First-principles data

At the SevenNet-0 (machine-learned potential) level, Ni₄CoPd₄ (space group I4/mmm) shows a lowest optical phonon at the zone centre (negative if imaginary) of 95.58 cm⁻¹.

At the HSE06 hybrid DFT level, Y₂SiSe (space group R-3m) shows a lowest optical phonon at the zone centre (negative if imaginary) of 130.5 cm⁻¹.

At the DFT (PBEsol) level, FeW₄MoTa₆ (space group Imm2) shows a volume of 16.1 Å³ per atom.

At the HSE06 hybrid DFT level, MgScIr4 (space group F-43m) shows a density of states within about 0.2 eV of the Fermi level of 0.635 states/eV per atom.

According to SevenNet-l3i5 (machine-learned potential), TaSiSe₂ (space group P6₃/mmc) has a shear modulus (Hill average) of 24.45 GPa, a Young's modulus (Hill average) of 64.23 GPa, an elastic constant C11 of 102.5 GPa, an elastic constant C12 of 61.31 GPa, an elastic constant C13 of -2.38 GPa and an elastic constant C33 of 200.0 GPa.

At the vdW-DF-cx level, AlCdSbSe (space group R3m) shows an electron effective mass of 0.08 electron masses.

According to MACE-MPA-0 (machine-learned potential), Ni₅Cr (space group P4/mmm) has a shear modulus (Hill average) of 94.92 GPa, a Young's modulus (Hill average) of 247.8 GPa, an elastic constant C11 of 369.6 GPa, an elastic constant C12 of 92.08 GPa, an elastic constant C13 of 165.8 GPa and an elastic constant C33 of 323.2 GPa.

At the HSE12 level, AcLi₂NaP₂ (space group P-3m1) (-0.8% uniaxial strain along [0001]) shows a calculated band gap of 1.69 eV.

According to PET-OMAD-S (machine-learned potential), MgCdScN (space group Pm) (Pm order with 33% unlike pairs) has an energy relative to the P2/m order of -4.594 meV/atom.

At the WC level, AgPd₂NiMg₄ (space group R-3m) shows a volume of 15.7 Å³ per atom.

According to HSE06 hybrid DFT, ZnBa₃P₂O (space group P4/mmm) (at 1.5 GPa) has a lattice constant a of 4.505 Å, a lattice constant c of 10.40 Å, a density of 4.368 g/cm³, a mean distance to the nearest neighbour of 2.479 Å, a shortest distance from P to its first shell of neighbours of 2.191 Å and a longest distance from P to its first shell of neighbours of 2.191 Å.

Measurements on unstrained CuGaS2 (I-42d) find an electron mass of 0.13 m_e (phase-shift-difference). According to r2SCAN meta-GGA, chalcopyrite CuGaS2 (space group I-42d) (-3% uniaxial strain along [110]) has an electron effective mass of 0.17 electron masses.